Calculations on CdHg2Se5Zn2 (#160) (+1.2% biaxial strain in the (0001) plane) with PET-OMAD-S (machine-learned potential) yield a ΔE vs. the undeformed cell of 2.068 meV/atom and an average in-plane stress (σxx + σyy)/2 (tensile > 0) of 1.044 GPa.
Calculations on C3Si2Zr (#44) (+1.5% uniaxial strain along [010]) with DFT-PBEsol yield a ΔE vs. the undeformed cell of 1.525 meV/atom and an axial stress under uniaxial loading (tensile positive) of 2.656 GPa.